DFT results

At the RPBE level, the Σ5 (430)//(100) asymmetric [001] tilt boundary in fcc Cu (remark: not checked against measurements) shows an ideal work of separation of 1.95 J/m².
At the DFT (PBEsol) level, the Σ11 (441)/(-2-25)[1-10] asymmetric tilt grain boundary in bcc W (remark: not checked against measurements) shows an ideal work of separation of 5.07 J/m².
At the DFT (PBEsol) level, the [11̄0] symmetric tilt grain boundary Σ19(116) in bcc molybdenum (remark: not checked against measurements) shows an ideal work of separation of 4.93 J/m².